Relaxed structures from a DFT study of interstitial N at the coincidence interface of RuAl(110) with O-terminated α-quartz SiO2(0001)

They can include metastable forms and reference structures, such as a clean host or a free molecule. Learned potentials proposed many of the starting structures, and made any amorphous part.

A periodic cell (Al66NO72Ru66Si30), relaxed in r2SCAN with the first 38 atoms held:
235
Lattice="0 8.4365 0 -14.9137 0 0 -0.4803 -0.4658 24.4985" pbc="T T T"
Si -7.204 1.386 21.048
Si -12.244 1.448 21.085
Si -4.684 5.603 21.059
Si -9.737 5.685 21.062
Si -2.287 1.564 21.209
Si -14.626 5.866 21.15
O -5.94 1.934 21.897
O -3.353 5.96 21.913
O -13.342 0.714 22.037
O -10.944 1.733 22.004
O -10.786 4.905 22.041
O -5.75 5.009 22.131
O -13.321 6.007 22.081
O -8.534 6.11 22.073
O -8.107 0.61 22.187
O -1.005 1.626 22.215
O -3.445 1.168 22.319
O -0.766 5.387 22.341
Al -2.356 5.418 23.339
Al -5.171 1.172 23.378
Al -14.395 1.254 23.397
Ru -10.044 3.383 23.498
Ru -6.549 3.363 23.513
Al -11.093 0.989 23.643
Al -8.234 5.227 23.639
Al -11.251 5.661 23.627
Ru -9.485 7.542 23.556
Ru -12.856 7.611 23.581
Ru -3.693 7.573 23.608
Al -8.305 1.555 23.715
Ru -0.801 3.388 23.709
Al -14.129 5.356 23.68
Ru -6.838 7.683 23.672
Al -2.236 1.227 23.808
Ru -3.743 3.349 23.796
Al -5.337 5.646 23.759
Ru -0.823 7.485 23.801
Ru -12.723 3.238 23.884
Ru -6.243 1.722 1.101
Ru -12.248 1.821 1.053
Ru -3.24 5.916 1.109
Ru -9.246 5.964 1.137
Ru -0.344 6.015 1.143
Ru -9.265 1.732 1.181
Ru -0.245 1.706 1.196
Ru -3.338 1.766 1.183
Al -7.772 3.846 1.161
Al -4.842 3.873 1.241
Ru -12.219 5.932 1.178
Ru -6.304 5.97 1.177
Al -10.743 8.054 1.158
Al -4.759 8.059 1.196
Al -1.739 3.825 1.29
Al -13.819 3.901 1.321
Al -10.639 3.881 1.311
Al -13.65 8.067 1.259
Al -7.781 8.073 1.255
Al -1.863 8.112 1.274
Al -13.692 1.738 3.322
Al -7.736 1.731 3.284
Al -1.789 1.737 3.298
Al -10.762 1.752 3.309
Al -4.815 1.752 3.303
Ru -9.226 3.835 3.337
Ru -3.286 3.843 3.304
Ru -12.238 3.857 3.336
Ru -6.29 3.866 3.278
Al -13.731 5.968 3.316
Al -10.726 5.953 3.313
Al -7.794 5.975 3.304
Al -4.748 5.955 3.263
Al -1.801 5.966 3.309
Ru -12.208 8.066 3.31
Ru -9.266 8.08 3.305
Ru -6.261 8.061 3.313
Ru -3.306 8.077 3.307
Ru -0.295 8.069 3.3
Ru -0.305 3.851 3.372
Ru -6.27 1.749 5.424
Ru -3.293 1.749 5.395
Ru -0.288 1.747 5.426
Al -10.793 3.848 5.404
Al -7.71 3.86 5.395
Al -4.777 3.861 5.364
Al -1.818 3.853 5.436
Ru -6.252 5.974 5.38
Ru -3.278 5.974 5.404
Ru -0.319 5.961 5.432
Al -13.761 8.063 5.395
Al -10.702 8.072 5.415
Al -7.786 8.075 5.408
Al -4.763 8.083 5.42
Al -1.783 8.083 5.384
Ru -12.239 1.712 5.465
Ru -9.247 1.761 5.451
Al -13.688 3.857 5.458
Ru -9.259 5.941 5.453
Ru -12.232 5.985 5.464
Al -7.714 6.003 7.444
Al -7.742 1.725 7.539
Al -4.74 1.756 7.544
Al -1.811 1.773 7.462
Ru -9.232 3.843 7.497
Ru -6.259 3.851 7.529
Ru -3.347 3.876 7.505
Ru -0.306 3.851 7.528
Al -13.777 5.93 7.5
Al -10.755 5.96 7.55
Al -4.753 6.002 7.466
Ru -12.275 8.091 7.543
Ru -6.269 8.105 7.494
Ru -3.214 8.086 7.498
Al -10.75 1.736 7.551
Al -13.741 1.778 7.577
Al -1.8 5.971 7.569
Ru -0.278 8.085 7.582
Ru -12.169 3.835 7.692
Ru -9.312 8.067 7.655
Al -4.713 8.214 9.435
Ru -7.837 3.951 9.542
Al -1.857 3.968 9.464
Ru -6.229 5.986 9.58
Ru -9.125 6.069 9.597
Ru -9.278 1.68 9.672
Ru -0.408 1.708 9.705
Ru -6.238 1.825 9.729
Al -13.932 3.789 9.654
Al -4.755 3.852 9.672
Ru -12.371 5.851 9.651
Ru -13.622 8.041 9.659
Ru -11.01 8.018 9.73
Al -1.795 8.002 9.688
Al -7.541 8.159 9.655
Ru -12.237 1.765 9.78
Ru -3.138 1.787 9.763
Ru -10.401 3.912 9.761
Ru -3.395 6.029 9.767
Ru -0.292 5.957 9.794
Ru -12.144 3.842 11.416
Al -7.767 2.502 11.548
Ru -9.2 7.772 11.466
Al -10.826 5.995 11.634
Al -4.922 6.685 11.596
Al -4.724 1.549 11.708
Al -1.982 5.669 11.734
Al -7.552 5.768 11.736
Al -1.422 2.618 11.763
Al -14.003 1.122 11.859
N -12.315 1.918 11.93
Al -10.477 1.602 11.967
Al -13.609 6.322 11.969
O -4.786 -0.091 12.624
O -2.282 3.984 12.658
O -7.519 4.201 12.676
O -14.476 8 12.812
O -9.099 2.429 12.907
O -13.541 4.697 12.904
O -6.347 6.551 12.945
O -14.926 2.411 13.005
O -11.972 6.717 12.951
O -10.249 0.245 13.14
O -4.526 2.605 13.088
O -1.802 6.628 13.167
Si -3.477 3.589 13.757
Si -0.825 7.671 13.849
Si -5.798 7.826 13.815
Si -14.073 3.53 13.894
Si -8.462 3.585 13.855
Si -11.234 7.737 13.989
O -6.878 0.475 14.325
O -1.691 0.53 14.333
O -4.208 4.918 14.323
O -9.571 4.557 14.485
O -12.345 0.189 14.743
O -12.919 2.762 14.767
O -15.007 4.342 14.937
O -7.535 2.948 15.009
O -2.719 2.876 14.992
O -10.318 6.972 15.088
O -4.995 7.279 15.102
O -15.044 7.03 15.164
Si -12.339 1.525 15.649
Si -7.113 1.497 15.586
Si -2.11 1.506 15.561
Si -4.488 5.831 15.631
Si -9.676 5.638 15.702
Si -14.664 5.632 15.854
O -10.821 1.787 16.163
O -13.092 5.681 16.221
O -8.18 5.861 16.269
O -5.736 1.654 16.399
O -0.786 1.866 16.397
O -3.107 6.026 16.436
O -8.315 0.974 16.525
O -3.203 0.856 16.564
O -5.637 5.202 16.592
O -13.247 1.217 16.948
O -10.63 5.086 16.882
O -0.605 5.459 17.203
Si -9.722 1.303 17.267
Si -4.564 1.136 17.387
Si -7.057 5.404 17.355
Si -12.108 5.391 17.468
Si -14.722 1.376 17.57
Si -2.147 5.549 17.64
O -10.154 -0.062 18.021
O -4.994 -0.25 18.079
O -7.478 4.026 18.091
O -2.597 4.089 18.13
O -0.358 -0.016 18.176
O -9.568 2.494 18.345
O -12.631 4.089 18.262
O -6.973 6.56 18.477
O -12.089 6.662 18.465
O -4.355 2.231 18.562
O -14.682 2.479 18.748
O -2.211 6.622 18.847
Si -3.549 3.441 19.248
Si -8.575 3.474 19.161
Si -6.016 7.634 19.2
Si -11.114 7.749 19.168
Si -13.655 3.548 19.386
Si -1.229 7.785 19.376
O -6.889 0.401 19.809
O -11.981 0.515 19.794
O -4.539 4.562 19.828
O -9.351 4.721 19.817
O -14.526 4.754 20.002
O -2.168 0.458 20.061
O -7.916 2.664 20.377
O -10.298 7.037 20.361
O -5.201 6.985 20.413
O -2.633 2.955 20.496
O -15.126 7.24 20.499
O -12.825 2.865 20.576

A periodic cell (Al66NO72Ru66Si30), relaxed in r2SCAN with the first 38 atoms held:
235
Lattice="0 8.4365 0 -14.9137 0 0 -0.4803 -0.4658 24.4985" pbc="T T T"
Si -7.204 1.386 21.048
Si -12.244 1.448 21.085
Si -4.684 5.603 21.059
Si -9.737 5.685 21.062
Si -2.287 1.564 21.209
Si -14.626 5.866 21.15
O -5.94 1.934 21.897
O -3.353 5.96 21.913
O -13.342 0.714 22.037
O -10.944 1.733 22.004
O -10.786 4.905 22.041
O -5.75 5.009 22.131
O -13.321 6.007 22.081
O -8.534 6.11 22.073
O -8.107 0.61 22.187
O -1.005 1.626 22.215
O -3.445 1.168 22.319
O -0.766 5.387 22.341
Al -2.356 5.418 23.339
Al -5.171 1.172 23.378
Al -14.395 1.254 23.397
Ru -10.044 3.383 23.498
Ru -6.549 3.363 23.513
Al -11.093 0.989 23.643
Al -8.234 5.227 23.639
Al -11.251 5.661 23.627
Ru -9.485 7.542 23.556
Ru -12.856 7.611 23.581
Ru -3.693 7.573 23.608
Al -8.305 1.555 23.715
Ru -0.801 3.388 23.709
Al -14.129 5.356 23.68
Ru -6.838 7.683 23.672
Al -2.236 1.227 23.808
Ru -3.743 3.349 23.796
Al -5.337 5.646 23.759
Ru -0.823 7.485 23.801
Ru -12.723 3.238 23.884
Ru -6.247 1.722 1.102
Ru -12.249 1.821 1.054
Ru -3.243 5.916 1.109
Ru -9.249 5.966 1.14
Ru -0.346 6.017 1.143
Ru -9.268 1.732 1.182
Ru -0.246 1.706 1.196
Ru -3.341 1.767 1.18
Al -7.776 3.847 1.16
Al -4.847 3.874 1.238
Ru -12.221 5.935 1.18
Ru -6.307 5.971 1.177
Al -10.745 8.055 1.16
Al -4.764 8.059 1.195
Al -1.741 3.826 1.288
Al -13.82 3.903 1.319
Al -10.641 3.883 1.31
Al -13.649 8.067 1.26
Al -7.785 8.074 1.256
Al -1.867 8.112 1.272
Al -13.695 1.739 3.323
Al -7.749 1.732 3.289
Al -1.797 1.738 3.292
Al -10.762 1.754 3.314
Al -4.817 1.752 3.296
Ru -9.231 3.842 3.337
Ru -3.295 3.847 3.297
Ru -12.24 3.856 3.334
Ru -6.297 3.866 3.276
Al -13.73 5.969 3.319
Al -10.73 5.954 3.322
Al -7.8 5.977 3.309
Al -4.762 5.957 3.268
Al -1.806 5.967 3.308
Ru -12.21 8.067 3.316
Ru -9.273 8.081 3.31
Ru -6.271 8.063 3.314
Ru -3.314 8.076 3.302
Ru -0.299 8.07 3.296
Ru -0.309 3.852 3.367
Ru -6.27 1.749 5.411
Ru -3.302 1.753 5.389
Ru -0.303 1.751 5.418
Al -10.798 3.85 5.405
Al -7.715 3.859 5.394
Al -4.79 3.867 5.36
Al -1.835 3.859 5.419
Ru -6.271 5.977 5.395
Ru -3.29 5.977 5.399
Ru -0.321 5.965 5.431
Al -13.768 8.067 5.393
Al -10.701 8.075 5.429
Al -7.802 8.082 5.417
Al -4.773 8.082 5.414
Al -1.793 8.086 5.372
Ru -12.243 1.712 5.471
Ru -9.259 1.772 5.466
Al -13.691 3.859 5.45
Ru -9.262 5.941 5.467
Ru -12.234 5.983 5.478
Al -7.728 1.727 7.507
Al -13.758 1.782 7.547
Al -4.751 1.761 7.534
Al -1.823 1.777 7.464
Ru -9.244 3.877 7.503
Ru -6.277 3.86 7.537
Ru -3.36 3.881 7.495
Ru -0.328 3.865 7.495
Al -13.775 5.936 7.53
Al -7.738 6.024 7.495
Al -4.762 6.007 7.471
Ru -12.298 8.068 7.54
Ru -6.272 8.103 7.491
Ru -3.223 8.093 7.484
Al -10.771 1.743 7.566
Al -10.756 5.966 7.59
Al -1.815 5.978 7.556
Ru -0.299 8.084 7.569
Ru -12.177 3.84 7.683
Ru -9.323 8.073 7.682
Al -1.868 3.968 9.448
Al -4.716 8.206 9.425
Ru -7.867 3.955 9.541
Ru -9.196 1.685 9.637
Al -13.96 3.875 9.591
Ru -6.23 5.968 9.611
Ru -0.402 1.744 9.667
Ru -6.242 1.824 9.715
Al -4.757 3.856 9.675
Ru -12.318 5.879 9.698
Ru -9.181 6.068 9.718
Ru -13.673 8.038 9.672
Al -1.806 8.038 9.675
Ru -11.101 8.114 9.74
Al -7.502 8.103 9.67
Ru -12.35 1.811 9.819
Ru -3.165 1.796 9.76
Ru -10.436 3.817 9.761
Ru -3.383 6.034 9.757
Ru -0.325 5.978 9.784
Ru -9.414 8.148 11.308
Ru -12.272 3.575 11.457
Al -7.691 2.492 11.575
Al -4.905 6.698 11.592
Al -4.713 1.55 11.707
Al -1.497 2.575 11.723
Al -10.9 5.71 11.725
Al -1.991 5.651 11.732
Al -14.087 1.091 11.773
Al -7.426 5.654 11.805
N -9.164 6.237 11.896
Al -13.632 6.283 11.926
Al -10.546 1.909 12.022
O -4.775 -0.091 12.622
O -2.279 3.964 12.66
O -7.346 4.091 12.728
O -14.478 7.988 12.798
O -9.004 2.405 12.949
O -13.572 4.632 12.854
O -14.932 2.352 12.973
O -6.307 6.535 12.978
O -11.96 6.625 12.957
O -10.505 0.397 13.054
O -4.524 2.591 13.102
O -1.812 6.618 13.16
Si -3.47 3.573 13.767
Si -0.823 7.649 13.844
Si -5.766 7.821 13.83
Si -14.073 3.467 13.867
Si -8.361 3.562 13.895
Si -11.266 7.729 13.946
O -6.847 0.467 14.345
O -1.679 0.505 14.348
O -4.192 4.903 14.338
O -9.477 4.553 14.483
O -12.922 2.675 14.729
O -12.379 0.086 14.805
O -14.982 4.29 14.924
O -2.708 2.854 14.997
O -10.215 7.009 14.958
O -7.486 2.937 15.088
O -15.036 6.982 15.141
O -4.948 7.283 15.111
Si -12.336 1.465 15.649
Si -7.08 1.469 15.623
Si -2.089 1.49 15.571
Si -4.462 5.827 15.639
Si -9.622 5.681 15.65
Si -14.65 5.589 15.834
O -10.808 1.742 16.134
O -13.078 5.651 16.196
O -8.144 5.906 16.261
O -5.706 1.615 16.435
O -0.757 1.858 16.391
O -3.077 6.016 16.436
O -8.297 0.942 16.539
O -3.164 0.845 16.594
O -5.615 5.211 16.604
O -10.607 5.158 16.822
O -13.223 1.217 16.972
O -0.583 5.426 17.189
Si -9.711 1.294 17.258
Si -4.526 1.116 17.417
Si -12.083 5.403 17.442
Si -7.041 5.419 17.354
Si -14.703 1.384 17.578
Si -2.12 5.537 17.639
O -10.145 -0.059 18.03
O -4.95 -0.269 18.111
O -7.477 4.043 18.086
O -2.581 4.083 18.137
O -15.254 -0.003 18.191
O -9.564 2.508 18.312
O -12.583 4.102 18.258
O -12.086 6.674 18.44
O -6.96 6.567 18.484
O -4.335 2.224 18.583
O -14.661 2.506 18.735
O -2.179 6.617 18.84
Si -8.574 3.478 19.15
Si -6.004 7.636 19.212
Si -11.116 7.75 19.165
Si -3.538 3.444 19.256
Si -13.623 3.565 19.374
Si -1.219 7.791 19.381
O -6.879 0.407 19.807
O -11.985 0.513 19.795
O -4.532 4.569 19.823
O -9.353 4.719 19.816
O -14.5 4.771 19.988
O -2.169 0.461 20.057
O -7.92 2.657 20.363
O -10.306 7.031 20.358
O -5.206 6.989 20.437
O -2.625 2.964 20.509
O -15.127 7.247 20.514
O -12.813 2.869 20.57

A periodic cell (Al66NO72Ru66Si30), relaxed in r2SCAN with the first 38 atoms held:
235
Lattice="0 8.4365 0 -14.9137 0 0 -0.4803 -0.4658 24.4985" pbc="T T T"
Si -7.204 1.386 21.048
Si -12.244 1.448 21.085
Si -4.684 5.603 21.059
Si -9.737 5.685 21.062
Si -2.287 1.564 21.209
Si -14.626 5.866 21.15
O -5.94 1.934 21.897
O -3.353 5.96 21.913
O -13.342 0.714 22.037
O -10.944 1.733 22.004
O -10.786 4.905 22.041
O -5.75 5.009 22.131
O -13.321 6.007 22.081
O -8.534 6.11 22.073
O -8.107 0.61 22.187
O -1.005 1.626 22.215
O -3.445 1.168 22.319
O -0.766 5.387 22.341
Al -2.356 5.418 23.339
Al -5.171 1.172 23.378
Al -14.395 1.254 23.397
Ru -10.044 3.383 23.498
Ru -6.549 3.363 23.513
Al -11.093 0.989 23.643
Al -8.234 5.227 23.639
Al -11.251 5.661 23.627
Ru -9.485 7.542 23.556
Ru -12.856 7.611 23.581
Ru -3.693 7.573 23.608
Al -8.305 1.555 23.715
Ru -0.801 3.388 23.709
Al -14.129 5.356 23.68
Ru -6.838 7.683 23.672
Al -2.236 1.227 23.808
Ru -3.743 3.349 23.796
Al -5.337 5.646 23.759
Ru -0.823 7.485 23.801
Ru -12.723 3.238 23.884
Ru -6.245 1.722 1.102
Ru -12.253 1.821 1.053
Ru -3.244 5.916 1.111
Ru -9.249 5.965 1.137
Ru -0.347 6.017 1.145
Ru -9.269 1.732 1.179
Ru -0.248 1.705 1.198
Ru -3.34 1.764 1.184
Al -7.776 3.846 1.16
Al -4.845 3.873 1.242
Ru -12.223 5.934 1.178
Ru -6.307 5.971 1.176
Al -10.749 8.055 1.161
Al -4.763 8.059 1.198
Al -1.743 3.826 1.29
Al -13.824 3.901 1.321
Al -10.644 3.882 1.31
Al -13.654 8.067 1.261
Al -7.784 8.074 1.257
Al -1.866 8.111 1.277
Al -13.706 1.739 3.33
Al -7.75 1.73 3.281
Al -1.795 1.737 3.297
Al -10.767 1.751 3.307
Al -4.815 1.754 3.305
Ru -9.233 3.837 3.335
Ru -3.292 3.848 3.306
Ru -12.245 3.851 3.335
Ru -6.298 3.864 3.278
Al -13.734 5.966 3.315
Al -10.737 5.952 3.313
Al -7.797 5.976 3.303
Al -4.759 5.955 3.266
Al -1.807 5.967 3.308
Ru -12.22 8.066 3.317
Ru -9.276 8.076 3.305
Ru -6.265 8.064 3.318
Ru -3.314 8.077 3.311
Ru -0.301 8.069 3.305
Ru -0.312 3.853 3.374
Ru -3.293 1.746 5.397
Ru -0.308 1.748 5.433
Ru -6.285 1.75 5.412
Al -10.802 3.851 5.405
Al -7.726 3.863 5.394
Al -4.785 3.862 5.362
Al -1.831 3.859 5.433
Ru -9.269 5.943 5.448
Ru -6.262 5.977 5.386
Ru -3.286 5.986 5.404
Ru -0.325 5.964 5.433
Al -13.784 8.067 5.417
Al -10.714 8.072 5.417
Al -7.801 8.08 5.406
Al -4.766 8.088 5.436
Al -1.788 8.083 5.397
Ru -12.249 1.71 5.467
Ru -9.265 1.765 5.453
Al -13.695 3.856 5.458
Ru -12.247 5.983 5.463
Al -7.749 6.009 7.447
Al -7.755 1.725 7.528
Al -4.768 1.756 7.502
Al -1.821 1.792 7.499
Ru -9.254 3.84 7.514
Ru -6.286 3.859 7.521
Ru -3.361 3.881 7.5
Ru -0.313 3.858 7.518
Al -13.783 5.94 7.521
Al -10.769 5.955 7.538
Al -4.759 6.011 7.471
Ru -12.285 8.063 7.544
Ru -6.293 8.101 7.495
Ru -3.201 8.096 7.529
Al -10.782 1.733 7.557
Al -13.751 1.769 7.551
Al -1.812 5.97 7.57
Ru -0.318 8.086 7.642
Ru -12.173 3.839 7.7
Ru -9.338 8.078 7.657
Al -4.744 8.188 9.419
Ru -7.846 3.972 9.541
Al -1.858 3.971 9.468
Al -13.944 3.857 9.634
Ru -6.267 5.989 9.572
Ru -9.196 6.061 9.595
Ru -9.263 1.678 9.659
Ru -6.245 1.82 9.711
Ru -3.229 1.827 9.718
Ru -0.404 1.772 9.71
Al -4.794 3.874 9.655
Ru -12.338 5.859 9.682
Ru -13.61 8.04 9.681
Ru -11.028 8.086 9.739
Al -7.571 8.147 9.672
Ru -12.295 1.799 9.823
Ru -10.408 3.889 9.793
Ru -3.404 6.017 9.771
Ru -0.31 5.987 9.798
Al -1.837 8.01 9.896
N -1.896 1.002 11.131
Al -7.747 2.498 11.534
Ru -12.217 3.573 11.461
Ru -9.27 7.778 11.471
Al -10.837 5.892 11.636
Al -4.935 6.659 11.582
Al -4.797 1.522 11.7
Al -1.99 5.65 11.736
Al -7.593 5.806 11.739
Al -13.998 1.063 11.796
Al -1.338 2.602 11.844
Al -10.488 1.757 11.93
Al -13.621 6.268 11.937
O -4.793 -0.108 12.601
O -7.528 4.213 12.648
O -2.258 3.931 12.66
O -13.536 4.612 12.848
O -14.464 7.976 12.793
O -8.999 2.349 12.937
O -6.352 6.537 12.948
O -10.447 0.321 13.032
O -14.842 2.323 13.031
O -11.978 6.61 12.964
O -4.5 2.567 13.062
O -1.789 6.575 13.186
Si -3.464 3.543 13.757
Si -0.814 7.642 13.836
Si -5.785 7.807 13.81
Si -14.005 3.471 13.897
Si -8.415 3.563 13.852
Si -11.255 7.705 13.941
O -6.845 0.466 14.335
O -4.195 4.872 14.321
O -1.67 0.483 14.367
O -9.544 4.516 14.483
O -12.355 0.11 14.773
O -12.845 2.708 14.757
O -14.942 4.289 14.931
O -2.706 2.831 14.991
O -7.464 2.959 15.006
O -10.235 6.983 14.982
O -15.004 6.986 15.132
O -4.958 7.255 15.078
Si -7.064 1.503 15.588
Si -2.08 1.473 15.577
Si -4.464 5.807 15.619
Si -12.301 1.464 15.655
Si -9.638 5.647 15.656
Si -14.633 5.598 15.836
O -10.778 1.726 16.146
O -13.064 5.659 16.212
O -8.145 5.866 16.232
O -5.681 1.654 16.392
O -0.75 1.86 16.392
O -3.08 6.005 16.416
O -8.263 0.988 16.537
O -3.159 0.839 16.603
O -5.613 5.198 16.591
O -10.598 5.137 16.851
O -13.211 1.208 16.96
O -0.584 5.431 17.18
Si -9.68 1.295 17.269
Si -7.041 5.408 17.338
Si -4.532 1.13 17.402
Si -12.074 5.405 17.46
Si -14.69 1.379 17.572
Si -2.123 5.541 17.626
O -10.106 -0.062 18.041
O -4.982 -0.251 18.087
O -7.472 4.037 18.082
O -2.581 4.089 18.134
O -15.244 -0.004 18.189
O -9.559 2.507 18.327
O -12.579 4.108 18.276
O -12.07 6.686 18.442
O -6.969 6.568 18.458
O -4.339 2.23 18.574
O -14.648 2.501 18.73
O -2.185 6.627 18.821
Si -8.567 3.482 19.154
Si -6.016 7.635 19.198
Si -11.097 7.759 19.168
Si -3.537 3.445 19.253
Si -13.624 3.564 19.382
Si -1.218 7.792 19.373
O -6.89 0.4 19.809
O -11.97 0.524 19.789
O -4.531 4.564 19.826
O -9.348 4.724 19.815
O -14.507 4.767 19.991
O -2.166 0.461 20.056
O -7.911 2.664 20.367
O -10.302 7.036 20.367
O -5.207 6.981 20.413
O -2.623 2.961 20.502
O -15.13 7.242 20.507
O -12.819 2.869 20.58

A periodic cell (Al66NO72Ru66Si30), relaxed in r2SCAN with the first 38 atoms held:
235
Lattice="0 8.4365 0 -14.9137 0 0 -0.4803 -0.4658 24.4985" pbc="T T T"
Si -7.204 1.386 21.048
Si -12.244 1.448 21.085
Si -4.684 5.603 21.059
Si -9.737 5.685 21.062
Si -2.287 1.564 21.209
Si -14.626 5.866 21.15
O -5.94 1.934 21.897
O -3.353 5.96 21.913
O -13.342 0.714 22.037
O -10.944 1.733 22.004
O -10.786 4.905 22.041
O -5.75 5.009 22.131
O -13.321 6.007 22.081
O -8.534 6.11 22.073
O -8.107 0.61 22.187
O -1.005 1.626 22.215
O -3.445 1.168 22.319
O -0.766 5.387 22.341
Al -2.356 5.418 23.339
Al -5.171 1.172 23.378
Al -14.395 1.254 23.397
Ru -10.044 3.383 23.498
Ru -6.549 3.363 23.513
Al -11.093 0.989 23.643
Al -8.234 5.227 23.639
Al -11.251 5.661 23.627
Ru -9.485 7.542 23.556
Ru -12.856 7.611 23.581
Ru -3.693 7.573 23.608
Al -8.305 1.555 23.715
Ru -0.801 3.388 23.709
Al -14.129 5.356 23.68
Ru -6.838 7.683 23.672
Al -2.236 1.227 23.808
Ru -3.743 3.349 23.796
Al -5.337 5.646 23.759
Ru -0.823 7.485 23.801
Ru -12.723 3.238 23.884
Ru -6.248 1.726 1.099
Ru -12.251 1.824 1.05
Ru -3.246 5.921 1.107
Ru -9.25 5.968 1.136
Ru -0.347 6.02 1.142
Ru -9.271 1.736 1.18
Ru -0.248 1.71 1.195
Ru -3.342 1.769 1.18
Al -7.778 3.85 1.155
Al -4.848 3.878 1.235
Ru -12.222 5.939 1.176
Ru -6.309 5.976 1.173
Al -10.747 8.058 1.156
Al -4.763 8.064 1.194
Al -1.743 3.83 1.282
Al -13.822 3.906 1.316
Al -10.644 3.886 1.307
Al -13.654 8.071 1.258
Al -7.788 8.079 1.253
Al -1.868 8.115 1.272
Al -13.694 1.747 3.318
Al -7.748 1.739 3.282
Al -1.799 1.748 3.288
Al -10.771 1.759 3.31
Al -4.827 1.761 3.294
Ru -9.235 3.843 3.332
Ru -12.244 3.86 3.33
Ru -6.302 3.876 3.268
Ru -3.296 3.855 3.291
Al -13.733 5.977 3.306
Al -10.735 5.96 3.31
Al -7.802 5.985 3.299
Al -4.76 5.966 3.258
Al -1.812 5.977 3.301
Ru -12.215 8.074 3.307
Ru -9.277 8.088 3.303
Ru -6.272 8.071 3.308
Ru -3.313 8.089 3.304
Ru -0.305 8.081 3.299
Ru -0.313 3.862 3.36
Al -4.794 3.878 5.341
Ru -6.284 1.765 5.413
Ru -3.305 1.766 5.379
Ru -0.299 1.77 5.411
Al -13.692 3.871 5.448
Al -10.802 3.86 5.397
Al -7.723 3.875 5.384
Al -1.836 3.876 5.412
Ru -9.267 5.958 5.446
Ru -6.266 5.991 5.378
Ru -3.295 5.997 5.396
Ru -0.324 5.973 5.413
Al -13.771 8.077 5.39
Al -10.717 8.086 5.416
Al -7.801 8.095 5.405
Al -4.781 8.101 5.413
Al -1.791 8.099 5.386
Ru -12.255 1.72 5.474
Ru -9.265 1.776 5.45
Ru -12.242 5.995 5.452
Al -1.817 1.793 7.438
Al -7.735 6.029 7.443
Al -7.756 1.741 7.526
Al -4.762 1.777 7.525
Ru -9.24 3.864 7.491
Ru -6.276 3.875 7.514
Ru -3.374 3.901 7.467
Ru -0.33 3.896 7.495
Al -13.778 5.961 7.493
Al -10.768 5.97 7.534
Al -4.764 6.03 7.465
Al -1.82 6.02 7.538
Ru -12.294 8.079 7.549
Ru -6.29 8.122 7.491
Ru -3.243 8.118 7.488
Al -13.778 1.806 7.578
Al -10.777 1.754 7.56
Ru -0.278 8.118 7.581
Ru -12.174 3.853 7.672
Ru -9.342 8.09 7.659
Al -1.919 3.996 9.409
Al -4.731 8.223 9.428
Ru -7.836 3.988 9.533
Al -13.912 3.852 9.59
Al -4.78 3.881 9.648
Ru -6.248 6.009 9.575
Ru -9.166 6.094 9.585
Ru -9.255 1.703 9.663
Ru -6.251 1.844 9.71
Ru -3.17 1.801 9.68
Ru -0.505 1.826 9.739
Ru -12.36 5.886 9.659
Ru -0.307 6.013 9.674
Al -1.816 8.049 9.661
Ru -13.648 8.071 9.67
Ru -11.042 8.105 9.745
Al -7.553 8.17 9.67
Ru -12.298 1.789 9.829
Ru -10.392 3.92 9.76
Ru -3.382 6.042 9.779
Ru -12.095 3.557 11.406
Al -7.72 2.521 11.542
Ru -9.244 7.814 11.473
Al -10.822 5.976 11.582
Al -4.94 6.683 11.591
Al -4.775 1.535 11.69
N -0.28 5.14 11.652
Al -7.59 5.81 11.742
Al -14.252 1.059 11.797
Al -0.859 3.331 11.84
Al -2.057 5.735 11.877
Al -10.443 1.731 11.97
Al -13.512 5.853 12.008
O -4.812 -0.1 12.59
O -2.331 4.012 12.719
O -7.525 4.219 12.658
O -14.652 8.098 12.812
O -6.369 6.557 12.948
O -12.002 6.665 12.899
O -8.946 2.324 12.95
O -10.438 0.317 13.078
O -14.688 2.449 13.057
O -4.497 2.53 13.09
O -12.978 4.442 13.118
O -2.084 6.828 13.215
Si -3.492 3.546 13.784
Si -5.792 7.824 13.812
Si -8.395 3.552 13.867
Si -11.278 7.689 13.941
Si -0.949 7.74 13.851
Si -13.816 3.44 14.05
O -6.851 0.482 14.341
O -4.29 4.86 14.32
O -1.703 0.625 14.416
O -9.548 4.478 14.488
O -12.379 0.041 14.818
O -14.854 4.352 14.881
O -12.822 2.622 15.002
O -7.454 2.964 15.035
O -10.262 6.935 14.961
O -2.746 2.93 15.084
O -15.132 7.001 15.106
O -4.977 7.268 15.083
Si -7.04 1.507 15.608
Si -2.079 1.58 15.646
Si -4.506 5.806 15.613
Si -9.674 5.61 15.655
Si -12.291 1.324 15.79
Si -14.669 5.656 15.826
O -10.76 1.584 16.228
O -13.114 5.779 16.246
O -8.197 5.851 16.262
O -5.646 1.659 16.387
O -0.711 1.928 16.433
O -3.123 5.992 16.416
O -8.211 0.977 16.586
O -5.652 5.216 16.599
O -3.118 0.903 16.692
O -10.661 5.1 16.826
O -13.217 1.05 17.077
O -0.629 5.411 17.153
Si -9.627 1.238 17.331
Si -4.529 1.139 17.433
Si -7.072 5.412 17.353
Si -12.116 5.415 17.46
Si -14.708 1.344 17.617
Si -2.163 5.515 17.616
O -4.991 -0.257 18.085
O -10.026 -0.116 18.119
O -7.478 4.033 18.099
O -2.612 4.056 18.117
O -0.427 -0.029 18.173
O -12.649 4.104 18.238
O -9.55 2.481 18.358
O -6.994 6.572 18.472
O -12.046 6.665 18.48
O -4.392 2.22 18.631
O -14.648 2.442 18.797
O -2.222 6.579 18.837
Si -8.569 3.479 19.17
Si -6.025 7.633 19.199
Si -11.085 7.747 19.201
Si -3.552 3.435 19.261
Si -13.637 3.55 19.391
Si -1.27 7.76 19.38
O -6.894 0.407 19.805
O -11.963 0.524 19.79
O -4.531 4.567 19.831
O -9.359 4.732 19.807
O -14.517 4.753 20.003
O -2.2 0.433 20.079
O -7.913 2.676 20.392
O -10.318 7.047 20.426
O -5.217 6.981 20.416
O -2.614 2.959 20.498
O -15.144 7.231 20.494
O -12.791 2.881 20.578
